## GeS<sub>3</sub>Tl<sub>2</sub> [#2]
r²SCAN + SOC results
electrical conductivity per relaxation time σ/τ of the undoped material in its most conductive direction at 900 K: 0.00033 ×10¹⁸ per Ω m s
electrical conductivity divided by relaxation time (undoped, second-best conducting axis, 900 K): 0.00030 ×10¹⁸ per Ω m s
σ<sub>3</sub>/τ (undoped, 900 K): 0.00018 ×10¹⁸ per Ω m s